Simulation summary

Experiment gives SbTaO4 (phase not stated) a band gap of 3.7 eV (powder). r²SCAN predicts that SbTaO4 in Cmc21 has a theoretical E_gap of 2.68 eV. LDA predicts that CO2-III (at a pressure of 8 GPa) has a theoretical E_gap of 5.74 eV. LDA predicts that Hf6WSi in Pm-3 has a theoretical E_gap of 0.00 eV. HSE06+D3 predicts that F in Fmmm has a theoretical E_gap of 6.02 eV.